Cu₅Ti₅Ta₄NbO₂₅ (space group No. 12)
functional: r²SCAN
E_f: -2.64 eV atom⁻¹

Fe₃O₄ (iron oxide) (space group No. 12)
functional: r2SCAN+U
net magnetization: 0.71 μB per atom
experiment: Fe3O4 (magnetite, Fd-3m): saturation moment per atom = 0.57 μB (approximate value)